DFT-r2SCAN gives Pd12Sr (space group I4/mmm) an imaginary part of the dielectric constant due to interband transitions at 3 eV of 11 and an imaginary part of the dielectric constant due to interband transitions at 5 eV of 5.3.

DFT-r2SCAN gives InScY2 (space group P4/mmm) a partial DOS of Y 4d states at EF per eV and Y atom of 0.74, a partial DOS of Sc 3d states at EF per eV and Sc atom of 1.03, a partial DOS of In 5s states at EF per eV and In atom of 0.004 and a partial DOS of In 5p states at EF per eV and In atom of 0.18.